DFT results

r2SCAN gives Sn5Bi in P6/mmm a λ at the reflectance dip of 610 nm and a reflectance at the dip of 78 %.

r2SCAN gives ordered Mg3In0.5Ga0.5 in P4/mmm, tetragonal a shear modulus G of 23.0 GPa, a modulus of elasticity in tension of 59.2 GPa, a ν of 0.28, a theoretical density of 3.24 g cm⁻³, a bulk modulus of 45.8 GPa and a universal anisotropy index A^U of 0.08.

r2SCAN+U predicts that Ba2NiO6Te in R-3m, rhombohedral has an electron effective mass m* of 7.90 m₀.

r2SCAN+rVV10 predicts that francium ytterbium copper sulfide (FrYbCuS3) in Cmcm, orthorhombic has a N(E_F) of 0.50 per eV per atom.